First-principles data

PBE predicts that CePt3 (space group Pm-3m) has a volumetric mass density of 16.60 g/cm³, a decomposition energy (negative if stable) of -73 meV per atom, an E_coh of 6.20 eV/atom and a DOS at the Fermi level of 0.56 per eV per atom.

r2SCAN gives hexagonal Eu2O3 a volumetric mass density of 8.15 g/cm³, a decomposition energy (negative if stable) of 26 meV per atom and an E_coh of 5.69 eV/atom. As measured, Eu2O3 (cubic, Ia-3) has a density of 7.3 g/cm³ (theoretical density). As measured, Eu2O3 (monoclinic, C2/m) has a cohesive energy of 5.69 eV per atom (atomization enthalpy at 298 K, thermochemical cycle).